## Si4O5N2 (amorphous), one Cl2 molecule, at one cell's lowest site, centred 3.03 Å from the nearest atom of the undisturbed glass, closest contact Cl to O 2.96 Å
r2SCAN on r2SCAN+rVV10 geometries results
remark: not checked against measurements; a learned potential made the glass; for the intact gas, which may also react with the glass
incorporation energy relative to the isolated gas species (negative if bound): -0.01 eV

## organosilicate glass (SiCOH) with two methyl groups to three Si (modelled as Si27C18O45H54), one Ar atom, at one cell's lowest site, centred 2.81 Å from the nearest atom of the undisturbed glass, closest contact Ar to H 2.90 Å
r2SCAN on r2SCAN+rVV10 geometries results
remark: not checked against measurements; the glass is a bond-switching model
incorporation energy relative to the isolated gas species (negative if bound): -0.03 eV

## Mo2N (space group I41/amd), Co on Mo's site
PBEsol on r2SCAN geometries results
remark: not checked against measurements; the host's order may not be its lowest; the perfect host can distort, which makes this less sure; may not be converged with the cell's size
dissolution energy of Co with elemental bulk Co and Mo as reference states: 0.69 eV

## OsAl (space group Pm-3m, cubic), bound N–vacancy pair, with the vacancy on the Al site,, N next to 2 Al and 3 Os, one Os atom moved from its own site to a site of Al, including the vacancy's formation, N taken from NH3 with release of H2, removed Al referred to the pure element
RPBE on rescaled r2SCAN geometries results
remark: not checked against measurements
dissolution energy neglecting zero-point vibrations: 4.43 eV
impurity solution energy after r2SCAN zero-point correction: 4.04 eV

## WN (space group Pm-3m, cubic), point defect F_i, most stable site, F takes a site of N and pushes that atom out, F next to 4 W and 1 N, host N displaced off the lattice sites, F taken from HF with release of H2
RPBE on rescaled r2SCAN geometries results
remark: not checked against measurements; the lowest interstitial has a host atom off its site, which may take a high barrier to reach; in the undisturbed crystal it would dissolve less, bind to vacancies much more strongly and perhaps move faster
dissolution energy neglecting zero-point vibrations: 2.36 eV
impurity solution energy after r2SCAN zero-point correction: 2.31 eV

## MoSi2 (space group I4/mmm, tetragonal), point defect Al_Mo
optB86b-vdW on r2SCAN geometries results
remark: not checked against measurements; may not be converged with the cell's size
dissolution energy of Al with elemental bulk Al and Mo as reference states: 3.46 eV

## NiAl (space group Pm-3m, cubic), point defect Ta_Ni
optB86b-vdW on r2SCAN geometries results
remark: not checked against measurements
dissolution energy of Ta with elemental bulk Ta and Ni as reference states: 2.88 eV

## Si28B24N54C8H10 model of amorphous SiBCN with 8 at.% hydrogen, one HF molecule, at one cell's lowest site, centred 2.58 Å from the nearest atom of the undisturbed glass, closest contact H to N 1.60 Å
r2SCAN+rVV10 results
remark: not checked against measurements; the glass is a bond-switching model; for the intact gas, which may also react with the glass
incorporation energy relative to the isolated gas species (negative if bound): -0.88 eV
ΔZPE of dissolution: 0.06 eV

## single interstitial K atom in a-Ti42C17N41, relaxed from the largest voids, mean over sites
RPBE on r2SCAN geometries results
remark: not checked against measurements; a learned potential made the glass
E_sol (ref. bulk K): 1.54 eV

## CuAl2 (space group I4/mcm, tetragonal), point defect Ir_Al
PBEsol on r2SCAN geometries results
remark: not checked against measurements
dissolution energy of Ir with elemental bulk Ir and Al as reference states: -0.19 eV

## RuAl (space group Pm-3m, cubic), point defect Ni_Ru
RPBE on r2SCAN geometries results
remark: not checked against measurements
dissolution energy of Ni with elemental bulk Ni and Ru as reference states: -0.29 eV

## hydrogenated amorphous carbon (a-C:H) with 36% H (modelled as C96H54), one HF molecule, at one cell's lowest site, centred 2.75 Å from the nearest atom of the undisturbed glass, closest contact H to C 2.04 Å
PBE0-D3(BJ) on r2SCAN+rVV10 geometries results
remark: not checked against measurements; the glass is a bond-switching model
incorporation energy relative to the isolated gas species (negative if bound): -0.50 eV

## Ir dissolved interstitially in a-SiCN:H with 39% H, charge -1, Fermi level at mid-gap, mean over cells' lowest sites
PBEsol on r2SCAN geometries results
remark: not checked against measurements; the glass is a bond-switching model
E_sol (ref. bulk Ir): 1.96 eV
formation energy with μ_Ir set to the energy of an isolated Ir atom: -6.42 eV

## reduced-density amorphous SiO2, one H2O molecule, at one cell's lowest site, centred 2.82 Å from the nearest atom of the undisturbed glass, closest contact H to O 2.32 Å
r2SCAN+rVV10 results
remark: not checked against measurements; the glass is a bond-switching model
incorporation energy relative to the isolated gas species (negative if bound): -0.48 eV
ΔZPE of dissolution: 0.07 eV

## TiSi2 (space group Fddd), Mg on Ti's site, rich limits set by the pure elements or spontaneous vacancies, ignoring other compounds
RPBE on r2SCAN geometries results
remark: not checked against measurements
Mg impurity formation energy in the Ti-rich limit, referenced to bulk Mg: 2.88 eV
Mg impurity formation energy in the Si-rich limit, referenced to bulk Mg: 1.33 eV

## Al3Sc (space group Pm-3m, cubic), bound N–vacancy pair, with the vacancy on the Al site,, N next to 3 Al and 2 Sc, including the vacancy's formation, N taken from NH3 with release of H2, removed Al referred to the pure element
r2SCAN results
remark: not checked against measurements
dissolution energy neglecting zero-point vibrations: 1.18 eV
heat of solution with zero-point correction: 0.76 eV